| Crystal | Space group | Method | Remark | Mixing enthalpy with respect to R3m Cs2In2Br3F3 and R3m Rb2In2Br3F3 [meV/atom] |
|---|---|---|---|---|
| rhombohedral Br3CsF3In2Rb | R3m | PBE+D3(BJ) | doubtful: it includes the strain energy of another functional's geometry | 3.037 |